rock-salt zirconium(IV) carbide
functional: WC
DOS near EF (about ±0.2 eV): 0.152 states/eV per atom
Fermi velocity averaged over the Fermi surface: 5.653 10⁵ m/s